Compound  Case  Functional  Remark  Result
RuO4/AlH3(N(CH3)3) thermal ALD process for RuAl on Al-terminated RuAl(100)  doses: 10 Pa for 2 s then 100 Pa for 10 s, with 5 s purges  a mean-field microkinetic model on rev-vdW-DF2 (worse than guessing on published processes)  this model missed its lab check; saturation is unsure, as dense layers rebuild the surface; no growth of RuAl, with solid Al2O3 favoured; that may be false, as this functional puts deposition too far uphill; the co-reactant alone keeps depositing its own metal  net Al loading per cycle at T = 400 °C 0.00 atoms/nm²; net Ru loading per cycle at T = 400 °C 0.00 atoms/nm²
thermal ALD of TiAl on Al-terminated γ-TiAl(110) from Ti(N(CH3)2)2Cl2, then Al(CH3)3  doses: 10 Pa for 2 s then 100 Pa for 10 s, with 5 s purges  a mean-field microkinetic model on RPBE//rev-vdW-DF2 (worse than guessing on published processes)  this model missed its lab check; growth from the precursor alone may be false; the model has no sink for the precursor's carbon, so any that stays limits growth; saturation is unsure, as dense layers rebuild the surface; no growth of TiAl, with solid TiC favoured; that may be false, as this functional puts deposition too far uphill; not yet steady  net Al loading per cycle at T = 200 °C 0.017 atoms/nm²; net Ti loading per cycle at T = 200 °C 0.00 atoms/nm²